Simulation summary

amorphous In-Ga-Zn-O (In:Ga:Zn = 2:3:1), O atom (bonded to 2 In and 2 Ga at 1.84 to 2.30 Å), defect-free quenched configuration #8 | HSE06 on r2SCAN geometries (remark: such values missed their lab check; a learned potential made the glass; the sign means little, as η is near 1) | ¹⁷O quadrupole coupling constant (C_Q) 3.50 MHz
amorphous In-Ga-Zn-O (In:Ga:Zn = 1:3:2), O atom (bonded to 3 Ga; 2.24 Å from the defect) at interstitial H (charge -1; as a hydroxyl; nearest metals Zn at 2.7 Å, Ga at 2.7 Å, Ga at 2.9 Å, In at 2.9 Å and Ga at 3.2 Å) | HSE06 on r2SCAN geometries (remark: such values missed their lab check; a learned potential made the glass; metals trap two of the electrons, and in HSE06 such forms are almost never as stable as charge +1) | ¹⁷O quadrupole coupling constant (C_Q) -5.11 MHz
amorphous indium gallium oxide with an atomic In:Ga ratio of 1:2, O atom (bonded to 1 In and 2 Ga; to 2 In and 1 Ga without the defect; 1.89 Å from the defect) at an O vacancy (charge 0; the missing O was bonded to 3 Ga; nearest metals Ga at 1.5 Å, Ga at 1.6 Å, Ga at 2.6 Å, In at 3.1 Å and Ga at 3.4 Å) | LAK on r2SCAN geometries (remark: such values missed their lab check; a learned potential made the glass) | ¹⁷O quadrupole coupling constant (C_Q) 5.03 MHz
amorphous In-Zn oxide (In:Zn = 1:5), O atom (bonded to 4 Zn; 2.90 Å from the defect) at an O vacancy (charge 0; the missing O was bonded to 1 In and 3 Zn; nearest metals Zn at 1.7 Å, Zn at 1.9 Å, Zn at 2.0 Å, In at 2.6 Å and Zn at 3.1 Å) | DFT (r2SCAN) (remark: such values missed their lab check; a learned potential made the glass; it may ionize in a larger cell) | ¹⁷O quadrupole coupling constant (C_Q) 2.92 MHz | electric-field-gradient (EFG) asymmetry η 0.45
amorphous In-Ga-Zn-O (In:Ga:Zn = 4:1:1), O atom (bonded to 4 In; 3.61 Å from the defect) at an O vacancy holding one H (charge -1; as H on metal; the missing O was bonded to 4 In; nearest metals In at 1.6 Å, In at 2.0 Å, In at 2.3 Å, In at 2.7 Å and In at 3.8 Å) | DFT (r2SCAN) (remark: such values missed their lab check; a learned potential made the glass; it may ionize in a larger cell; metals trap two of the electrons, and in HSE06 such forms are almost never as stable as charge +1) | ¹⁷O quadrupole coupling constant (C_Q) -2.81 MHz | electric-field-gradient (EFG) asymmetry η 0.32
amorphous gallium zinc oxide with an atomic Ga:Zn ratio of 1:2, O atom (bonded to 2 Ga and 1 Zn; 3.40 Å from the defect) at an O vacancy (charge +2; the missing O was bonded to 1 Ga and 3 Zn; nearest metals Zn at 2.5 Å, Zn at 2.7 Å, Zn at 2.8 Å, Zn at 2.9 Å and Ga at 3.0 Å) | DFT (r2SCAN) (remark: such values missed their lab check; a learned potential made the glass; includes a lasting rearrangement of the glass) | ¹⁷O quadrupole coupling constant (C_Q) 4.55 MHz | electric-field-gradient (EFG) asymmetry η 0.64
amorphous indium gallium oxide with an atomic In:Ga ratio of 2:1, O atom (bonded to 1 In and 3 Ga; 2.95 Å from the defect) at an O vacancy (charge 0; the missing O was bonded to 2 In and 2 Ga; nearest metals Ga at 1.6 Å, In at 2.1 Å, Ga at 2.2 Å, In at 2.4 Å and Ga at 3.4 Å) | DFT (r2SCAN) (remark: such values missed their lab check; a learned potential made the glass; the structure isn't a minimum in HSE06) | ¹⁷O quadrupole coupling constant (C_Q) 4.52 MHz | electric-field-gradient (EFG) asymmetry η 0.38
amorphous indium zinc oxide with an atomic In:Zn ratio of 1:2, O atom (bonded to 1 In and 3 Zn; 3.39 Å from the defect) at an O vacancy with one H 3.9 Å away (charge -1; as H on metal; the missing O was bonded to 1 In and 3 Zn; the metals nearest to the vacant site are In at 1.7 Å, Zn at 1.8 Å, In at 2.4 Å, In at 2.5 Å and Zn at 3.2 Å) | DFT (r2SCAN) (remark: such values missed their lab check; a learned potential made the glass; it may ionize in a larger cell; metals trap two of the electrons, and in HSE06 such forms are almost never as stable as charge +1; includes a lasting rearrangement of the glass) | ¹⁷O quadrupole coupling constant (C_Q) 2.56 MHz | electric-field-gradient (EFG) asymmetry η 0.50